First-principles data

According to GGA-PBEsol, the point defect V_Co^0 (site 4 of 4) in Ta2NbWCo8 (No. 156) (36-atom cell, from the pure elements) has a formation energy E_f of 2.15 eV.